Calculated properties

AM05 run on VS2 (space group Pa-3) (remark: doubtful: it includes the strain energy of another functional's geometry) finished: formation energy = -0.67 eV/atom
revPBE+SOC run on Ag3 C1 Hf1 (space group Pm-3m) finished: density of states within about 0.2 eV of the Fermi level = 0.913 states/eV per atom
PBEsol run on Al12 Nb1 Ta2 W1 (space group Pmmm), at 20 GPa finished: longest distance from W to its first shell of neighbours = 2.739 Å, change in volume = -10.71 %
r2SCAN run on Hf2Zr3TaN6 (space group P3m1), -4.5% biaxial strain in the (0001) plane finished: lattice constant a = 2.986 Å, lattice constant c = 16.87 Å, density = 11.42 g/cm³, mean distance to the nearest neighbour = 2.205 Å, shortest distance from N to its first shell of neighbours = 2.181 Å, longest distance from N to its first shell of neighbours = 2.283 Å
r2SCAN run on thorium monosilicide (space group P6₃/mmc), +3% uniaxial strain along [0001], other dimensions held finished: density of states within about 0.2 eV of the Fermi level = 0.164 states/eV per atom, mean Fermi velocity = 3.366 10⁵ m/s, energy relative to the unstrained cell = 16.52 meV/atom, uniaxial stress, positive in tension = 4.961 GPa
PBE run on silica (space group C222₁), +2% biaxial strain in the (001) plane, other dimensions held finished: energy relative to the unstrained cell = 2.539 meV/atom, mean in-plane stress, positive in tension = 1.270 GPa
PBEsol run on NaIn5S8 (space group F-43m) finished: formation energy = -0.65 eV/atom
LAK run on Mg3ZnS4 (space group C2/m), -1.2% biaxial strain in the (010) plane finished: mean electron effective mass = 0.36 m_e
PBE run on GeS2 (space group I-42d), +3% uniaxial strain along [110] finished: mean transverse strain = -0.657 %
PBEsol run on Co1 Fe1 O6 Pb2 (space group Fm-3m) finished: formation energy = -1.09 eV/atom
HSE06@PBE run on As1 P1 Rb4 Zn1 (space group R3m), on the lattice of K4ZnPAs finished: theoretical smallest direct gap = 1.782 eV
r2SCAN run on Bi1 Mg1 Na1 (space group P4/nmm) finished: theoretical band gap = 0.74 eV
r2SCAN run on NiAs-type nickel(II) telluride, +1% biaxial strain in the (0001) plane, other dimensions held finished: density of states within about 0.2 eV of the Fermi level = 0.616 states/eV per atom, mean Fermi velocity = 4.822 10⁵ m/s, energy relative to the unstrained cell = 2.880 meV/atom, mean in-plane stress, positive in tension = 2.466 GPa
PBEsol run on pyrite-type CdSe₂ finished: volume = 24.1 Å³/atom
PBEsol run on Si5C3Ge2 (space group R3m), +2.25% shear strain between [0001] and [1-100] finished: density of states within about 0.2 eV of the Fermi level = 0.232 states/eV per atom, energy relative to the unstrained cell = 0.469 meV/atom, shear stress = 0.523 GPa
r2SCAN+rVV10 run on WMo3S7Se (space group P3m1), +2% biaxial strain in the (0001) plane, other dimensions held (remark: doubtful: the gap is so narrow that the bands may be inverted) finished: mean electron effective mass = 0.58 m_e